Computed values

We ran r²SCAN+rVV10 on Rb2Hg2PdBr2Cl6 (#12) and found that its Vzz(Hg) is -48.6 ×10²¹ V/m² and its quadrupole asymmetry parameter for mercury is 0.25.
We ran DFT-r2SCAN on SrIrSi2 (#63) and found that its Vzz(Ir) is 12.7 ×10²¹ V/m² and its quadrupole asymmetry parameter for iridium is 0.81.
We ran DFT-r2SCAN on CuAuZn3 (#11) and found that its Vzz(Au) is 13.8 ×10²¹ V/m² and its quadrupole asymmetry parameter for gold is 0.55.
We ran DFT-r2SCAN on LaPd3Au2 (#191) and found that its Vzz(Au) is -30.3 ×10²¹ V/m², its quadrupole asymmetry parameter for gold is 0.00, its absolute value of eQV_zz/h at the gold nucleus is 401 MHz and its highest Au NQR frequency is 201 MHz.
We ran DFT-r2SCAN on LaPdAu2Zn2 (#65) and found that its Vzz(Au) is -14.4 ×10²¹ V/m², its quadrupole asymmetry parameter for gold is 0.35, its absolute value of eQV_zz/h at the gold nucleus is 190 MHz and its highest Au NQR frequency is 96.9 MHz.
We ran DFT-r2SCAN on Ti2PtGe2 (#12) and found that its Vzz(Pt) is 12.9 ×10²¹ V/m² and its quadrupole asymmetry parameter for platinum is 0.18.
We ran DFT-r2SCAN on Ca8Ga2Si (C2/m) and found that its Vzz(Si) is 1.57 ×10²¹ V/m² and its quadrupole asymmetry parameter for silicon is 0.61.
When ordered HfPdAuIn0.5Al0.5 (#115) is calculated with DFT-r2SCAN, the Vzz(Au) is 4.30 ×10²¹ V/m² and the quadrupole asymmetry parameter for gold is 0.50.